Formula	Space group	Case	observed	Theory	Remark	E_form [eV/atom]
Ir3LaSi2	P6/mmm	-	-	PET-MAD-S 1.6 (machine-learned potential)	-	-1.02
Mo2SeTe3	P21/m	-	-	rev-vdW-DF2	-	-0.34
MoWNbS6	-	2D form	-	PET-OMAD-S (machine-learned potential)	-	-1.01
Pb2OF2	C2/m	-	-	rev-vdW-DF2	-	-1.93
Mo2VN3	P-3m1	-	-	r²SCAN	doubtful: it includes the strain energy of another functional's geometry	-0.76
Pd6FeMn	Fm-3m	-	-	PET-OMat-S (machine-learned potential)	-	-0.18
ZnHgCdTe3	Imm2	-	-	DFT-LDA	-	-0.28
NiNa2O2	Cmc21	-	-	GGA-PBEsol	-	-1.24
GaAlCu2O4	Imm2	-	-	SCAN	doubtful: it includes the strain energy of another functional's geometry	-1.95
Al2Sc3N5	I4/mmm	-	-	MACE-MPA-0 (machine-learned potential)	-	-1.58
CoRu3	Imm2	-	-	MACE-MPA-0 (machine-learned potential)	-	0.10
Ni4Ag5Sn3	P3m1	-	-	PW91	doubtful: it includes the strain energy of another functional's geometry	0.08
Cu7Ag2NiIr2	Pmm2	-	-	DFT-LDA	-	0.18
NiPtFe2	I4/mmm	-	-	MACE-MPA-0 (machine-learned potential)	-	-0.16
NbTi2N3	P-3m1	-	-	SevenNet-l3i5 (machine-learned potential)	-	-1.49
Al3GaO6	R32	ordered R32 structure with 50% unlike-atom pairs	-	MACE-MPA-0+D3(BJ) (machine-learned potential)	-	-2.96
AgSb2	P21/c	-	-	MACE-MPA-0 (machine-learned potential)	-	0.09
Ge3Si	R3m	-	-	LAK	doubtful: it includes the strain energy of another functional's geometry	0.05
PbHfO3	P4mm	-	-	r²SCAN	-	-2.75
PbHfSr2O6	Amm2	-	-	DFT-LDA	-	-2.88
FeGeSi	Cmmm	-	-	r²SCAN	doubtful: it includes the strain energy of another functional's geometry	0.03
rock-salt BiSe	-	-	BiSe (P-3m1): formation enthalpy = -46.1 kJ/mol, or -0.2389 eV/atom (298.15 K)	PBE+D4	doubtful: it includes the strain energy of another functional's geometry	-0.19
MnNi4	I4/mmm	-	-	PET-OMat-S (machine-learned potential)	-	-0.01
Ge7Si	P3m1	-	-	PET-OMat-S (machine-learned potential)	-	0.01